Simulation summary

Calculations on vacancy-mediated migration of Rh in vanadium aluminium carbide in P6_3/mmc (on Al's site, paired with a vacancy of Al) with optB86b-vdW on r²SCAN geometries (remark: the same calculation in r2SCAN missed its lab check; diffusion in real samples may be far faster) yield an equilibrium-vacancy diffusion activation energy with μ_Al set to bulk Al of 3.87 eV.
Calculations on SiH2I2 adsorbed on Si0.5Ge0.5(100) terminated by OH at every dimer Si and H at every dimer Ge, on alternating sides of the row (coverage 0.82 per nm², intact) with HSE06-D3//r²SCAN+rVV10 (remark: not checked against measurements; one random arrangement of the alloy; at best metastable, as a reacted form is lower in r2SCAN+rVV10) yield an E_ads (negative for stable adsorption) of -0.73 eV.
With PBEsol, we obtain for a suspended 0.73 nm diameter [100]-oriented nanowire of nickel in Fm-3m (14 atoms per repeat, 300 K, current along the wire) (remark: not checked against measurements; a lower magnetic state may have been missed) a ballistic conductance of 6.67 G₀, a Sharvin conductance per unit cross section G_Sh/A of 1.23 ×10¹⁵ S/m², an area-normalized ballistic conductance relative to bulk of 0.635, a ratio of electrical conductivity to that of the bulk for a common constant relaxation time of 0.625 and a majority-spin ballistic conductance fraction G_maj/(G_maj + G_min) of 38 %.
Calculations on H at an interstitial site next to Nb incorporated on the Hf sublattice in monoclinic hafnium dioxide in P2_1/c (charge -1, spin 1/2, about C1 symmetry, nucleus: Nb with 1 H at 1.76 Å and 7 O at 2.08 to 2.32 Å, part of the defect and with the most spin) with HSE06 (remark: transition-metal guests' couplings missed their lab check; much of the isotropic part may be the PAW potential's error; the PAW potential put a test molecule's isotropic part far off; the orbital term is left out, and may be large) yield a ⁹³Nb HFC principal value (smallest in magnitude) of -176 MHz, a ⁹³Nb HFC principal value (middle in magnitude) of -259 MHz, a principal component of A(⁹³Nb) with the largest absolute value of -514 MHz and a core spin-polarization correction to the Fermi-contact hyperfine parameter a_iso of ⁹³Nb of -49.6 MHz.
Calculations on SrZrO3 (perovskite) with vacancy concentrations of 1/8 V_Sr and 1/8 V_O per formula unit (lowest arrangement found, stress-free, space group Pm, pseudocubic axes a ≤ b ≤ c, single domain at 0 K and fixed strain) with LDA (remark: not checked against measurements) yield a secant permittivity along c between ±1 MV/cm of 29.2, a c-axis induced polarization at E = 1 MV/cm of 2.49 μC/cm2 and a stored energy density ∫E dP from 0 to 1 MV/cm along c of 1.25 J/cm³.
With ωB97M-V//ωB97X-D3(BJ), we obtain for the gas-phase dissociation PH(NEtMe)2⁺ → PH(NEtMe) + NEtMe⁺ (rearranged) (remark: not checked against measurements) a reaction energy for dissociation at 0 K of 0.81 eV.
Calculations on a short-circuited V(001)/KNbO3(001)/V(001) capacitor with a tetragonal P4mm film (17 cation planes thick, ending in KO, bcc V strained to fit the film, started as one domain, polarity named as it started, at the interface that the polarization points away from) with r²SCAN+rVV10 (remark: not checked against measurements; the electrode is strained by up to 5.8%; the film split into two opposed domains, so its polarization and field are only means) yield an interplanar distance from the film's interfacial cation layer to the nearest electrode plane of 2.46 Å, a buckling Δz of the first electrode plane of 0.56 Å, a net charge of the nearer electrode half by Bader partitioning, normalised to interface area of 3.09 e/nm², a mean QTAIM charge of the outermost O atoms in the film of -1.21 e and a Δz_max of the film's O beyond its outermost cations of 0.42 Å.
With RPBE on PBEsol geometries, we obtain for an interstitial sulfur atom at a ⟨100⟩-type edge dislocation in molybdenum in Im-3m (Burgers vector ⟨100⟩, line along ⟨011⟩, glide plane (011), one defect per 8.9 Å of line) (remark: the same calculation in r2SCAN missed its lab check in other metals) a binding energy to the dislocation (positive = attractive) of 5.77 eV.
With harmonic transition-state theory on rev-vdW-DF2, we obtain for CH3* → CH2* + H* over Al/Rh-terminated RhAl(110) already carrying 7.9 CH3/nm² (1.01 nm² cell) (remark: this method missed its lab check on clean surfaces' barriers) a lg(k_fwd/s⁻¹) at 200 °C of 5.2, a lg(k_fwd/s⁻¹) at 300 °C of 6.6, a lg(k_fwd/s⁻¹) at 400 °C of 7.5 and a log10 of the site-normalized backward rate constant in s⁻¹ at unit coverages, 300 °C of 7.7.
Calculations on Si–O bond cleavage in Si(OSiH3)3-OH (a cluster model of SiO2) by NH3 in aqueous solution (3 further explicit waters, etchant at 1 mol/L, associative path) with ωB97M-V/SMD//B3LYP-D4 (remark: this method missed its lab check) yield an overall free-energy barrier ΔG‡ (25 °C, largest climb from the reactants or any earlier minimum) of 134.6 kJ/mol, a log10 k (Eyring, per bond, k in s⁻¹, 25 °C, 1 M etchant) of -10.8 and a decimal logarithm of the second-order Eyring rate coefficient per bond in dm³ mol⁻¹ s⁻¹ at 25 °C and infinite dilution of -10.8.
With PBEsol on HSE06 geometries, we obtain for H at an interstitial site next to an O vacancy defect in zircon-type ZrSiO4 (charge 0, spin 1/2, about Cs symmetry, nucleus: Si with 1 H at 1.47 Å and 3 O at 1.61 to 1.62 Å, 3.2 Å from the atom with the most spin) (remark: this charge is never the stable one; the isotropic part lacks core polarization) an isotropic HFCC of ²⁹Si of -248 MHz and a ²⁹Si anisotropic hyperfine parameter b (with A∥ = a + 2b) of -6.09 MHz.
Calculations on the reaction Si3H8* → SiH3SiH2* + SiH3* on Si-terminated TaSi2(10-12) precovered with 3.9 N(CH3)2 per nm² (1.53 nm² cell) with r²SCAN+rVV10//rev-vdW-DF2 (remark: not checked against measurements; an adsorbed state may be short-lived; it may split as it lands; the surface itself rearranges; the layer rearranges into a higher form than its reference, and a lower one may exist) yield a Δ_rE for separately adsorbed species of -1.24 eV.
With r2SCAN, we obtain for cleavage on the (0001) plane of Si in P63/mmc (hexagonal-diamond structure, cut between atomic planes 2.37 Å apart) an unrelaxed E_sep (opening δ = 0.15 Å) of 0.105 J/m², an unrelaxed E_sep (opening δ = 0.3 Å) of 0.350 J/m², an unrelaxed E_sep (opening δ = 0.45 Å) of 0.664 J/m², an unrelaxed E_sep (opening δ = 0.6 Å) of 1.004 J/m², an unrelaxed E_sep (opening δ = 0.8 Å) of 1.456 J/m² and an unrelaxed E_sep (opening δ = 1.05 Å) of 1.978 J/m².
Calculations on Zn incorporated on the Ga sublattice next to F incorporated on the O sublattice in β-gallia (charge +1, spin 1/2, on the Ga site with 4 O at a mean 1.84 Å and the O site with 3 Ga at a mean 1.91 Å, about C1 symmetry, nucleus: Ga with 4 O at 1.82 to 1.88 Å, 3.21 Å from the atom with the most spin) with DD-PBE0 on HSE06 geometries (remark: the isotropic part lacks core polarization) yield an isotropic hyperfine parameter a(⁶⁹Ga) of -29.2 MHz and an axial hyperfine coupling constant b of ⁶⁹Ga (with A∥ = a + 2b) of 0.59 MHz.
With PBE0-D3(BJ) on r²SCAN+rVV10 geometries, we obtain for the reaction Ta-N + H2 → Ta-H + H-N of one molecule with one Ta-N bond in a-Ta3N5 (at one 2.2 Å bond picked for a low transition state, with the attacked Ta bonded to 6 N, and the leaving N to 4 Ta at angles of 96°, 98° and 160° to the bond) (remark: a learned potential made the glass) a computed Γ-point band gap of the cell before the molecule is introduced of 2.97 eV and a computed cell bandgap at the Γ point with the molecule adjacent, prior to reaction of 2.99 eV.
With r²SCAN+rVV10, we obtain for HBr-modified α-MoO3(010) (1.5 molecules/nm² adsorbed on the bare surface) (1.29 nm² cell) (remark: the slab may be too thin) a N_broken (back bonds, per cell) of 0.
With r²SCAN+rVV10, we obtain for La+P co-substituted HfO2 with the tetragonal P42/nmc structure (cation-site fractions: 3.12% La, 3.12% P) (stress-free, one quasi-random Hf30LaPO64 cell) (remark: this method missed its lab check; the tetragonal cell is distorted, and is tetragonal only on average) an energy relative to the polar o-phase (Pca2_1) of -12.7 meV per formula unit.
With HSE06 on r²SCAN geometries, we obtain for the O atom (of those within 4 Å) whose 1s level changes most at an O vacancy holding one H (charge -1; with two electrons trapped on metals) in amorphous In-Ga-Zn oxide (In:Ga:Zn = 4:2:3) (remark: such values missed their lab check; a learned potential made the glass; most sites may ionize in a larger cell; some sites include a lasting rearrangement of the glass; most sites are probably less stable than at charge +1) an average magnitude of C_Q = e²qQ/h for ¹⁷O across 23 sites of 4.09 MHz, a smallest absolute ¹⁷O quadrupole coupling constant C_Q among 23 sites of 1.85 MHz, a maximum magnitude of the ¹⁷O quadrupolar coupling constant C_Q over 23 sites of 5.80 MHz, a 1σ dispersion in the magnitude of C_Q (e²qQ/h) for ¹⁷O over 23 sites of 1.29 MHz, a size of the quadrupole coupling C_Q of ¹⁷O, mean over the 3 sites where it's bonded to 2 In, 1 Ga and 1 Zn of 2.66 MHz and a site-averaged ¹⁷O quadrupolar coupling magnitude abs(C_Q) over 5 sites bonded to 3 In of 4.33 MHz.
Calculations on a single Sn adatom at a type-A step edge (square microfacet) of Cu(111) with transition-state theory on r²SCAN+rVV10 (remark: this method missed its lab check on barriers; only a scale, as the barrier is under 3 kT) yield a terrace diffusion hop rate per path at 25 °C of 2.4e+11 s⁻¹, a terrace diffusion hop rate per path at 100 °C of 3.3e+11 s⁻¹, a terrace diffusion hop rate per path at 250 °C of 4.8e+11 s⁻¹ and a terrace diffusion hop rate per path at 400 °C of 5.9e+11 s⁻¹.
With harmonic transition-state theory on RPBE//rev-vdW-DF2, we obtain for the elementary step Si3H8* → SiH3SiH2SiH2* + H* on NbSi2(10-12) (Si termination) with CH3 pre-adsorbed at 7.8 per nm² (1.53 nm² cell) (remark: the surface itself rearranges; may include a further rebuilding of the surface; getting through the layer probably has a higher barrier) a log10 of the probability of reaction per impinging gas molecule at 300 °C, provided the layer does not block it of -14.1.
Calculations on interstitial C (C_{i}) diffusion in iridium dioxide in P4_2/mnm (at rest C takes a site of O and pushes that atom out, in the slowest direction, within the (001) plane) with PBEsol + harmonic transition-state theory on rescaled r²SCAN geometries and vibrations (remark: not checked against measurements; most of the impurity would be trapped at vacancies, so a measured diffusivity would be lower) yield a log10 of the diffusion coefficient in m²/s at 100 °C of -38.2, a log10 of the diffusion coefficient in m²/s at 400 °C of -24.1, a log10 of the diffusion coefficient in m²/s at 800 °C of -17.5, an effective activation energy of diffusivity, −k_B d(ln D)/d(1/T), at 400 °C of 2.35 eV and a log₁₀[D₀/(m² s⁻¹)] at 400 °C of -6.5.
With HSE06, we obtain for O_i near the o-Hf0.5Zr0.5O2(100)/a-SiO2 interface (0.4 Å into the orthorhombic Hf0.5Zr0.5O2 from interface 2, bonded to 1 Hf + 1 Si + 1 Zr at charge +2, bonded to 1 Hf + 1 Si + 1 Zr at charge -2, Fermi level at the VBM of orthorhombic Hf0.5Zr0.5O2, against O2 molecules) (remark: one site in one model; its rebonding leaves an atom further out short of a bond; the defect moves or rebonds away from this site; its depth differs with its charge; not checked against measurements) a formation energy (q = +2) of -2.13 eV.
With transition-state theory with Eckart tunneling on PW6B95-D3(BJ)//ωB97X-D3(BJ), we obtain for the gas-phase abstraction Sc(Me-amd)Cp2 + H → Sc(CH3NC(CH2)NCH3)Cp2 + H2 (Me-amd: N,N'-dimethylacetamidinate) (remark: not checked against measurements) a log₁₀ of the second-order rate constant (cm³ molecule⁻¹ s⁻¹) in the infinite-pressure limit at 100 °C of -14.2, a log₁₀ of the second-order rate constant (cm³ molecule⁻¹ s⁻¹) in the infinite-pressure limit at 200 °C of -13.6, a log₁₀ of the second-order rate constant (cm³ molecule⁻¹ s⁻¹) in the infinite-pressure limit at 300 °C of -13.2 and a log₁₀ of the second-order rate constant (cm³ molecule⁻¹ s⁻¹) in the infinite-pressure limit at 400 °C of -12.8.
With ωB97M-V/SMD//B3LYP-D4 with 12 explicit outer waters, we obtain for aqueous [Cu(C6H15NO3)(H2O)]²⁺ (trigonal bipyramidal, doublet, ligand bound by 3 alcohol OH and 1 amine N, protonated at coordinated alcohol O ×3; ligand, in any protonation state: triethanolamine) a total charge on the outer waters from IAO population analysis of 0.38 e.
With G0W0@ωB97X-D3(BJ)//ωB97X-D3(BJ), we obtain for gaseous YFCl2 (name: dichlorofluoroyttrium) (remark: not checked against measurements) an ionisation energy of occupied level 1, counted from the highest, degenerate levels grouped of 11.8 eV, an ionisation energy of occupied level 2, counted from the highest, degenerate levels grouped of 12.0 eV, an ionisation energy of occupied level 3, counted from the highest, degenerate levels grouped of 12.3 eV, an ionisation energy of occupied level 4, counted from the highest, degenerate levels grouped of 12.8 eV, an ionisation energy of occupied level 5, counted from the highest, degenerate levels grouped of 14.7 eV and an ionisation energy of occupied level 6, counted from the highest, degenerate levels grouped of 24.1 eV.
Calculations on Sn migration by the vacancy mechanism in Zr in P63/mmc (on Zr's site, paired with a vacancy of Zr) with r2SCAN (remark: not checked against measurements) yield an in-plane migration barrier, (001) plane of 0.96 eV, an upper bound on the migration barrier for three-dimensional diffusion of 1.21 eV, a highest saddle-point energy for solute jumps, relative to the most stable solute–vacancy pair of 0.96 eV and a solute–vacancy binding energy (positive = attractive) of 0.12 eV.
Calculations on an ordered monolayer of the amine C8H19N (R-NH2 → RNH2*, R = octyl) on bare hexagonal La2O3(0001) (4.99 molecules per nm², 2 per cell) with rev-vdW-DF2 yield a number of gauche defects in the chains of 0 per cell, an average number of bonds formed with the substrate of 1 per molecule and an avg. bond length, adsorbate N to substrate La of 2.87 Å.
Calculations on a periodic anatase TiO2/GeO2 (001) heterostructure (5 and 1 cation planes in turn, stress-free, space group I-4m2, the ideal anatase cell's axes a ≤ b) with LDA (remark: the same calculation in PBEsol on the r2SCAN+rVV10 structure missed its lab check) yield an optical relative permittivity parallel to a of 6.35, a b-axis optical permittivity of 6.35 and a high-frequency dielectric constant along c of 5.94.
With r²SCAN on HSE06 geometries, we obtain for In on Sn's site next to In on Sn's site in rutile SnO2 in P42/mnm (charge -1, spin 1/2, about Cs symmetry, nucleus: Sn with 6 O at 2.01 to 2.12 Å, 2.12 Å from the atom with the most spin) a local spin population from Voronoi analysis of -0.007 electrons.
Calculations on Zr substituting for Cu at the Σ5 (310)[001] symmetric tilt grain boundary in θ-CuAl2 (substituting for Cu on the boundary plane, one solute atom per 0.91 nm²) with r2SCAN (remark: not checked against measurements; a lower, rearranged form isn't counted; may depend strongly on the coverage) yield a bulk-to-segregation-site energy difference for the solute, substitutional in bulk CuAl2 as reference (negative = exothermic segregation) of -0.51 eV.
Calculations on gaseous AsOCl (name: chlorooxoarsenic) with binary-encounter-Bethe (BEB) theory on G0W0 levels//ωB97X-D3(BJ) (remark: not checked against measurements) yield a rate coefficient for ionization by electron impact (Maxwell–Boltzmann distribution, k_BT_e = 2 eV) of 1.4e-16 m³/s, a rate coefficient for ionization by electron impact (Maxwell–Boltzmann distribution, k_BT_e = 3 eV) of 1.4e-15 m³/s, a rate coefficient for ionization by electron impact (Maxwell–Boltzmann distribution, k_BT_e = 5 eV) of 1e-14 m³/s and a rate coefficient for ionization by electron impact (Maxwell–Boltzmann distribution, k_BT_e = 10 eV) of 5.6e-14 m³/s.
With rev-vdW-DF2//r²SCAN+rVV10, we obtain for the reaction SiH4(g) → SiH3* + H* (dissociative adsorption; SiH3 goes to the P atom and H to the In atom) at two bonded surface atoms (bare In and bare P) on (111)A-oriented InP with a clean 2×2 surface (1.80 nm² cell) (remark: not checked against measurements) a pre-reaction adsorption energy, negative when bound of -0.20 eV, a ΔE_rxn from the separated reactants to the product of 0.07 eV and an energy of reaction from isolated reactants to product, at the best site identified of -0.29 eV.